Calculations on MgBeSe2 [Cm] with DFT-r2SCAN yield a position of the strongest infrared absorption band of 382 cm-1, an integrated intensity of the strongest infrared absorption band of 432 km/mol, a combined IR intensity of all vibrational modes of 1725 km/mol and a highest polar LO phonon frequency of 521 cm-1.
Calculations on Mg4MnSe5 [I-4] with r2SCAN+rVV10 and HSE06 yield a position of the strongest infrared absorption band of 274 cm-1, an integrated intensity of the strongest infrared absorption band of 817 km/mol, a combined IR intensity of all vibrational modes of 2598 km/mol and a highest polar LO phonon frequency of 337 cm-1.
With DFT-r2SCAN, we obtain for La2BiCuS5 [Pnma] a position of the strongest infrared absorption band of 164 cm-1, an integrated intensity of the strongest infrared absorption band of 1081 km/mol, a combined IR intensity of all vibrational modes of 5297 km/mol and a highest polar LO phonon frequency of 318 cm-1.
With r2SCAN+rVV10 and r2SCAN, we obtain for Ge2SeS [R3m] a position of the strongest infrared absorption band of 228 cm-1, an integrated intensity of the strongest infrared absorption band of 543 km/mol, a combined IR intensity of all vibrational modes of 874 km/mol and a highest polar LO phonon frequency of 355 cm-1.
With r2SCAN+rVV10 and r2SCAN, we obtain for 4H-SnS2 a position of the strongest infrared absorption band of 209 cm-1, an integrated intensity of the strongest infrared absorption band of 976 km/mol, a combined IR intensity of all vibrational modes of 1183 km/mol and a highest polar LO phonon frequency of 359 cm-1.
Calculations on AgIn5S8 [F-43m] with DFT-r2SCAN yield a position of the strongest infrared absorption band of 206 cm-1, an integrated intensity of the strongest infrared absorption band of 4152 km/mol, a combined IR intensity of all vibrational modes of 5491 km/mol and a highest polar LO phonon frequency of 330 cm-1.
Calculations on Ba4Si2Te5Se3 [P1] with r2SCAN+rVV10 and r2SCAN yield a position of the strongest infrared absorption band of 366 cm-1, an integrated intensity of the strongest infrared absorption band of 526 km/mol, a combined IR intensity of all vibrational modes of 2650 km/mol and a highest polar LO phonon frequency of 416 cm-1.
With r2SCAN+U and HSE06, we obtain for Al2CrF9 [P-3m1] a position of the strongest infrared absorption band of 631 cm-1, an integrated intensity of the strongest infrared absorption band of 2107 km/mol, a combined IR intensity of all vibrational modes of 4928 km/mol and a highest polar LO phonon frequency of 792 cm-1.
With DFT-r2SCAN, we obtain for LiErS2 [R-3m] a position of the strongest infrared absorption band of 186 cm-1, an integrated intensity of the strongest infrared absorption band of 1468 km/mol, a combined IR intensity of all vibrational modes of 2145 km/mol and a highest polar LO phonon frequency of 365 cm-1.
With DFT-r2SCAN, we obtain for Ca3Si2O7 [Ima2] a position of the strongest infrared absorption band of 826 cm-1, an integrated intensity of the strongest infrared absorption band of 630 km/mol, a combined IR intensity of all vibrational modes of 7589 km/mol and a highest polar LO phonon frequency of 1075 cm-1.
Calculations on RbAgHfTe3 [P21/m] with r2SCAN+rVV10 and r2SCAN yield a position of the strongest infrared absorption band of 96 cm-1, an integrated intensity of the strongest infrared absorption band of 428 km/mol, a combined IR intensity of all vibrational modes of 926 km/mol and a highest polar LO phonon frequency of 184 cm-1.
With r2SCAN+rVV10 and r2SCAN, we obtain for orthorhombic Sb2Se3 a position of the strongest infrared absorption band of 82 cm-1, an integrated intensity of the strongest infrared absorption band of 945 km/mol, a combined IR intensity of all vibrational modes of 2586 km/mol and a highest polar LO phonon frequency of 231 cm-1.